With AM05, we obtain for MgAg2GeTe4 in Ama2 (remark: doubtful: it includes the strain energy of another functional's geometry) an energy of formation of -0.17 eV/atom.
Calculations on W2CoPd2Si4 in P3m1 with RPA@r²SCAN yield an energy of formation of 0.22 eV/atom.
With SCAN, we obtain for MgMnF6 in P312 an energy of formation of -3.11 eV/atom.
Calculations on Sr2ZnH6 in P-3m1 with LDA (remark: doubtful: it includes the strain energy of another functional's geometry) yield an energy of formation of -0.51 eV/atom.
Calculations on Zn2LuSbO6 in C2/m with MACE-MPA-0 (machine-learned potential) yield an energy of formation of -2.10 eV/atom.
Calculations on V5Se2 in I4/mmm with rVV10 yield an energy of formation of -0.33 eV/atom.
Calculations on Y3CoC4 in C2/m with optB86b-vdW (remark: doubtful: it includes the strain energy of another functional's geometry) yield an energy of formation of -0.39 eV/atom.
With PBEsol, we obtain for Ti2AuAg in I4/mmm an energy of formation of -0.20 eV/atom.
Calculations on CoPdFe6Pt2Ni6 in Cm with r²SCAN yield an energy of formation of -0.09 eV/atom.
With PBEsol, we obtain for ordered HfPdSi0.5Ge1.5 in Amm2 an energy of formation of -0.49 eV/atom.
Calculations on Ni5AgIn9 in P31m with PET-OMat-S (machine-learned potential) yield an energy of formation of -0.12 eV/atom.
Calculations on Ce2IrGe in P21/m with MACE-MPA-0 (machine-learned potential) yield an energy of formation of -0.77 eV/atom.
With MS-B86bl, we obtain for Pb4Si3 in R3m (remark: doubtful: it includes the strain energy of another functional's geometry) an energy of formation of 0.45 eV/atom.
Calculations on Nd2FeCrO6 in P4/mmm with PBEsol yield an energy of formation of -2.55 eV/atom.
With PET-MAD-S 1.6 (machine-learned potential), we obtain for MgGa2SnN4 in Pmm2 an energy of formation of -0.37 eV/atom.
Calculations on Pd2CoSn4 in C2/m with PBEsol yield an energy of formation of -0.32 eV/atom.
Calculations on TiPtRu2Si4 in Pm with MACE-MPA-0 (machine-learned potential) yield an energy of formation of -0.61 eV/atom.
With LDA, we obtain for Tl2Ti2O7 in C2/m (remark: doubtful: it includes the strain energy of another functional's geometry) an energy of formation of -2.25 eV/atom.
Calculations on MnCo3 in R-3m with BEEF-vdW (remark: doubtful: it includes the strain energy of another functional's geometry) yield an energy of formation of 0.11 eV/atom.
Calculations on LiSc2NbO6 in R3 with HSE06 yield an energy of formation of -3.22 eV/atom.
With MACE-MPA-0 (machine-learned potential), we obtain for rhombohedral perovskite BiAlO3 an energy of formation of -2.23 eV/atom.
Calculations on Pd2NiSi4 in R-3m with PBEsol yield an energy of formation of -0.40 eV/atom.
With PBEsol, we obtain for Zn5Sc3 in Cmmm an energy of formation of -0.32 eV/atom.
Calculations on LiNbRhAl in F-43m with HSE06 yield an energy of formation of -0.70 eV/atom.